{"formula": "Hf6N8Sc", "sg": "Fm-3m, cubic", "xc": "r²SCAN with the coupling to phonons", "γ (r2SCAN) [mJ/(mol K²)]": 6.55}
{"formula": "AgGaPd2", "sg": "P4/mmm, tetragonal", "xc": "r²SCAN with the coupling to phonons", "γ (r2SCAN) [mJ/(mol K²)]": 3.20}